HSE06 hybrid DFT predicts that the (110) surface of thortveitite-type Ca2As2O7 (space group C2/m) (5.5 Å film) (remark: doubtful: the cells may differ in a second way, such as a distortion that only some of them made, so their differences needn't come from the stated change) has an EA of 2.39 eV.

r²SCAN+D4 gives an atomically thin sheet of monoclinic Bi1 Sb1 Te3 (space group P2$_{1}$/m, monoclinic) (2-layer slab) an EA of 4.31 eV.

DFT-LDA gives a sheet of ScOBr an EA of 4.45 eV.

r2SCAN meta-GGA predicts that a (010) slab of Fe1 O6 Sr2 Ta1 (about 11 Å thick, with sulfur in place of the outermost oxygen) has an EA of 6.11 eV.

HSE12 predicts that the (010) surface of Cu2ZnSiO4 (space group C2/m) (5.6 Å film) has an EA of 2.93 eV.

TM gives the (100) surface of YWN3 (space group Ama2) (7.5 Å film) an EA of 2.29 eV.

HISS gives the (100) surface of CdHgS2 (space group P-4m2) (14.5 Å film) an EA of 4.60 eV.

r²SCAN+rVV10 gives the tetragonal Pb3 S3 Se2 Sn2(110) surface (space group I4mm, tetragonal) (11.8-Å-thick slab) an EA of 3.14 eV.

PBEsol+D3 gives an atomically thin sheet of monoclinic Ga1 In3 Se4 (space group Pm, monoclinic) (2-layer slab) (remark: doubtful) an EA of 4.71 eV.

DFT-LDA predicts that an atomically thin sheet of monoclinic Pd2 S3 Se1 (space group Pc, monoclinic) (number of layers: 1) has an EA of 4.78 eV.

r2SCAN meta-GGA gives the trigonal C4 Hf2 Si1 Ti1(11-20) surface (space group P3m1, trigonal) (8.5-Å-thick slab) an EA of 2.69 eV.

DFT (PBEsol) predicts that the trigonal Ca1 Sn2 Te3(11-20) surface (space group P-3m1, trigonal) (11.1-Å-thick slab) has an EA of 3.78 eV.